PET-MAD-S 1.6 (machine-learned potential) gives a (010)-oriented surface of YScN2 (C2/m) (slab thickness = 14.9 Å) a specific surface energy of 2.40 J m-2.